Calculated properties

formula; case; theory; remark; initial-state Ga 1s binding-energy shift (relative to its element's mean in the defect-free film) [eV]; initial-state Ga 1s binding-energy shift (relative to the same atom without the defect) [eV]
a-InGaZnO4 at a low density of 5.53 g/cm³; "Ga atom (bonded to 4 O; 3.95 Å from the defect) at interstitial H (charge -1; as H on metal; nearest metals Zn at 1.8 Å, In at 1.9 Å, Zn at 2.5 Å, Ga at 2.8 Å and In at 3.1 Å)"; r²SCAN; "not checked against measurements; a learned potential made the glass; usually not the lowest form at this charge; without the cell's charged background, about 0.2 eV higher per unit of positive charge; with the core hole its sign may differ"; -0.08; -0.39